| formula | system | method | remark | result |
|---|---|---|---|---|
| Mg at the coincidence interface of Ru(0001) with bcc Ta(110) | one solute atom per 0.76 nm², matched at 6:5 surface cells, rotated by 19.5°, Ta strained by 0.2% and -1.8% | GGA-PBEsol | the same calculation in r2SCAN missed its lab check; an idealized interface, with no sites tried inside the Ta; the conductor would break within itself first | Rice-Wang strengthening energy per solute atom (positive = strengthening, negative = embrittling), solute remaining on the Ta surface -0.98 eV |
| Si-site Ta at the Σ11 symmetric tilt grain boundary with (113) boundary plane and [1-10] tilt axis in fluorite NiSi2 | one solute per 0.72 nm² of boundary area | r²SCAN | not checked against measurements; the cut leaves faces that lie above the crystal's plain ones | effect of solute on work of separation, per solute atom, Rice-Wang (positive = cohesion-enhancing, negative = embrittling), without solute rearrangement to other surface sites 2.31 eV; areal change in separation energy caused by the solute, with no solute rearrangement to other sites on the fracture surface 0.51 J/m²; free-surface segregation energy from its most stable form, off the lattice sites beside an empty Si site, in bulk NiSi2 (negative if bound) (solute left where the cleavage finds it) 0.73 eV |
| Ni on the Al sublattice at the Σ5 (310)[001] symmetric tilt GB of θ-phase CuAl2 | one solute per 0.91 nm² of boundary area | r²SCAN | not checked against measurements | Δ(2γ_int) per solute atom in the Rice-Wang model, solute at its most stable site on either fracture surface (negative = embrittling) 0.44 eV; W_sep(segregated) − W_sep(clean), solute at the lowest-energy site on either fracture surface 0.08 J/m²; energy to transfer the solute from a substitutional site in bulk CuAl2 to its most stable site on either fracture surface -0.51 eV |
| interstitial B at the coincidence interface of Si-terminated CoSi2(111) with β-Si3N4(0001) | one solute atom per 0.49 nm², matched at 4:1 surface cells, rotated by 0°, Si3N4 strained by -1.2% and -1.2% | RPBE | the same calculation in r2SCAN missed its lab check; an idealized interface, with no sites tried inside the Si3N4; it's nearly two separate defects in one place; depends on the coverage, as the cell is narrow; the fracture surfaces are metastable; holds only for this coverage, as the guest rebuilds the face; includes a transfer of charge that parted faces wouldn't have | free-surface minus interface segregation energy per solute atom (Rice-Wang, negative = embrittling), with the solute on the Si3N4 fracture surface -2.38 eV |
| Ag at the Rh(111)/β-Si3N4(0001) coincidence interface | 1 solute per 1.56 nm², 25:3 surface unit cell match, twist angle 30°, Si3N4 strain 2% and 2% | RPBE | the same calculation in r2SCAN missed its lab check; an idealized interface, with no sites tried inside the Si3N4; the fracture surfaces are metastable | Rice-Wang strengthening energy per solute atom (positive = strengthening, negative = embrittling), solute remaining on the Rh surface -0.09 eV |
| Nb substituting for Al at the Σ3 (111)[1-10] symmetric tilt grain boundary in CsCl-type RhAl | one solute atom per 0.61 nm² | RPBE | not checked against measurements; the fracture surfaces are metastable | Δ(2γ_int) per solute atom in the Rice-Wang model, solute at its most stable site on either fracture surface (negative = embrittling) -0.93 eV |
| Si in place of an interfacial Al atom in the RuAl(110)/Ti(0001) coincidence cell | areal solute density 1/1.26 nm⁻², commensurate 10:18 surface cells, θ = 5.3°, ε(Ti) = -2.2%, -4.2% | RPBE | the same calculation in r2SCAN missed its lab check; an idealized interface, with no sites tried inside the Ti; a lower structure may exist; a lower, rearranged form isn't counted; the conductor would break within itself first | Rice-Wang strengthening energy per solute atom (positive = strengthening, negative = embrittling), solute remaining on the Ti surface 3.03 eV |
| Cu on the Si site at the Pnma NiSi(010)/Ta-terminated WC-type TaN(0001) coincidence interface | 1 solute per 1.42 nm², 5:19 surface unit cell match, twist angle 7.4°, TaN strain 3.5% and -3% | r²SCAN | this method missed its lab check; an idealized interface, with no sites tried inside the TaN; the host has moments that may be an artifact; the conductor would break within itself first | free-surface minus interface segregation energy per solute atom (Rice-Wang, negative = embrittling), with the solute on the TaN fracture surface 0.30 eV; solute effect on work of separation, ΔW_sep per unit area, solute on the TaN cleavage surface 0.03 J/m² |
| substitutional P on an Ni site at the coincidence interface between Pnma NiSi(010) and bilayer graphene | 1 solute per 1.13 nm², 4:21 surface-cell coincidence, twist 12.6°, graphene strain 2.4% and 1% | RPBE+D4 | the same calculation in r2SCAN missed its lab check; an idealized interface, with no sites tried inside the graphene | free-surface minus interface segregation energy per solute atom (Rice-Wang, negative = embrittling), with the solute on the NiSi fracture surface -0.83 eV |
| Cu substituting for Si at the tetragonal MoSi2(110)/Ta-terminated WC-type TaN(0001) coincidence interface | 1 solute per 0.71 nm², 4:9 surface unit cell match, twist angle 0.1°, TaN strain 2.8% and 2.5% | GGA-PBEsol | the same calculation in r2SCAN missed its lab check; an idealized interface, with no sites tried inside the TaN; the conductor would break within itself first | free-surface minus interface segregation energy per solute atom (Rice-Wang, negative = embrittling), with the solute on the MoSi2 fracture surface 0.16 eV |
| Sb substituting for Si at the coincidence interface of C54 TiSi2(001) with Ti-terminated TiN(111) | one solute atom per 1.38 nm², matched at 7:19 surface cells, rotated by 4.2°, TiN strained by -3.1% and -3.6%, with a the shortest axis and c the longest | GGA-PBEsol | the same calculation in r2SCAN missed its lab check; an idealized interface, with no sites tried inside the TiN; the host has moments that may be an artifact; the interface was relaxed in a higher electronic state; the conductor would break within itself first | free-surface minus interface segregation energy per solute atom (Rice-Wang, negative = embrittling), with the solute on the TiSi2 fracture surface -0.84 eV |
| O substituting for N at the Σ13 (510)[001] symmetric tilt grain boundary in rock-salt TiN | one solute per 0.91 nm² of boundary area | GGA-PBEsol | not checked against measurements | effect of solute on work of separation, per solute atom, Rice-Wang (positive = cohesion-enhancing, negative = embrittling), without solute rearrangement to other surface sites 0.11 eV |